First-principles data

Calculations on TaPd8Al2 (Immm) with r2SCAN yield an average atomic basin volume of tantalum from Bader analysis of 12.8 Å³, an average atomic basin volume of palladium from Bader analysis of 17.7 Å³ and an average atomic basin volume of aluminum from Bader analysis of 6.2 Å³.
Calculations on orthorhombic TiFeGe₂ (Pbam) with r2SCAN yield an average atomic basin volume of titanium from Bader analysis of 10.7 Å³, an average atomic basin volume of iron from Bader analysis of 11.8 Å³ and an average atomic basin volume of germanium from Bader analysis of 17.6 Å³.
Calculations on orthorhombic CaPbGa₄O₈ (Imm2) with r2SCAN yield an average atomic basin volume of calcium from Bader analysis of 11.9 Å³, an average atomic basin volume of lead from Bader analysis of 23.5 Å³, an average atomic basin volume of gallium from Bader analysis of 8.8 Å³ and an average atomic basin volume of oxygen from Bader analysis of 15.1 Å³.
Calculations on orthorhombic Y₂Ni₄Sn₃ (Cmce) with r2SCAN yield an average atomic basin volume of yttrium from Bader analysis of 15.8 Å³, an average atomic basin volume of nickel from Bader analysis of 16.2 Å³ and an average atomic basin volume of tin from Bader analysis of 21.7 Å³.